{"formula": "SrMgPd₂Zn", "sg": "I4̄m2, tetragonal", "xc": "PET-MAD-S 1.6 (machine-learned potential)", "formation energy [eV per atom]": -0.61}
{"formula": "RuO2", "sg": "P42/mnm", "case": "+1% biaxial strain in the (110) plane", "xc": "SCAN", "density of states within about 0.2 eV of the Fermi level [states/eV per atom]": 0.488}